Task: estimate the r²SCAN result for an H atom (neighbours Zn at 1.67 Å (which has 3 O), Zn at 2.00 Å (4 O); nearest O at 2.68 and 2.69 Å) at an O vacancy holding one H (charge 0; as H on metal; the missing O was bonded to 1 In and 3 Zn; nearest metals Zn at 2.0 Å, Zn at 2.0 Å, In at 2.2 Å, Zn at 2.8 Å and In at 3.0 Å) in non-crystalline In–Ga–Zn oxide with [In]:[Ga]:[Zn] = 3:1:1 (remark: not checked against measurements; a learned potential made the glass; it may ionize in a larger cell; this form is never the stable one in HSE06).
Answer: isotropic ¹H hyperfine coupling 93.3 MHz, principal ¹H hyperfine value (smallest in size) 91.0 MHz, principal ¹H hyperfine value (middle in size) 91.9 MHz and principal ¹H hyperfine value (largest in size) 96.9 MHz

Task: estimate the rev-vdW-DF2 result for the interlayer sliding transition AbC AbC → AbC BcA in parallel bilayer CaI$_{2}$ (sites lettered from the bottom, anions in capitals) (remark: not checked against measurements).
Answer: lattice constant (fixed at the lone layer's) 4.460 Å